L12 trinickel silicide, at 3 GPa / PBEsol / volume per atom 10.2 Å3/atom
zinc-blende AlP (F-43m), +1.6% uniaxial strain along [001] / GW (G0W0@PBE) / computed minimum vertical band gap 4.129 eV [experiment: unstrained AlP (zincblende, F-43m): smallest direct gap = 3.63 eV (at zone centre, extrapolated to 0 K)]
NaAu2 (Fd-3m) / LDA / formation energy -0.34 eV atom⁻¹
ferroelectric lithium niobate / PBEsol / harmonic average of the effective mass of holes over crystal directions 1.854 m₀ / G_Hill 67.20 GPa / Young's modulus E in the Hill approximation 169.0 GPa / C11 202.4 GPa / C12 61.28 GPa [experiment: shear modulus = 66.2 GPa (trigonal, single crystal, 293 K, Hill average of single-crystal constants, adiabatic, resonance), Young's modulus = 170 GPa, C11 = 203 GPa (trigonal, 298 K), C12 = 53 GPa (trigonal, single crystal, 298 K)]